formula  case  theory  remark  result
amorphous Al3O3N  reaction Al-O + HBr → Al-Br + H-O of one molecule with one Al-O bond, at one 1.76 Å bond picked as typical, with the attacked Al bonded to 2 O and 2 N, and the leaving O to 3 Al at angles of 93° and 137° to the bond, in the product  r²SCAN+rVV10  a learned potential made the glass; other bonds change too; the attacked bond doesn't fully break  r(Al_attacked–O_leaving) 1.93 angstrom; distance of the molecule's bromine atom from the attacked aluminum atom 2.72 angstrom; distance between the Br of the molecule and the transferred H 3.05 angstrom; distance between the leaving O and the transferred H 0.99 angstrom
amorphous LaAlO3  reaction Al-O + H2 → Al-H + H-O of one molecule with one Al-O bond, at one 1.71 Å bond picked for a low product, with the attacked Al bonded to 4 O, and the leaving O to 1 Al and 2 La at angles of 128° and 130° to the bond, in the product  r²SCAN+rVV10  a learned potential made the glass; other bonds change too; the molecule splits at another bond first; the attacked bond doesn't fully break  r(Al_attacked–O_leaving) 1.83 angstrom; d(Al–H) between the attacked atom and the attacking atom from the molecule 1.71 angstrom; distance between the molecule's attacking and transferred hydrogen atoms 3.27 angstrom; distance between the leaving O and the transferred H 0.99 angstrom